Computed values

Mn substituting for Ti at the (113) twin boundary in C54 TiSi₂, 1.4 solute atoms per nm², axes named a < b < c by DFT-PBEsol (remark: the functionals differ on the solute's moment) → magnetic moment of the Mn impurity 0.00 μ_B
Mn-decorated Σ9 (221)[11̄0] symmetric tilt grain boundary in bcc Mo, replacing Mo, 3.36 solute atoms per nm² by DFT (LDA) (remark: the functionals differ on the solute's moment) → magnetic moment of the Mn impurity 0.00 μ_B
Mn-on-Al substitutional defect at a CsCl-type NiAl Σ5 (210)[001] symmetric tilt CSL boundary, 2.73 solute atoms/nm² by DFT-PBEsol → magnetic moment of the Mn impurity 3.31 μ_B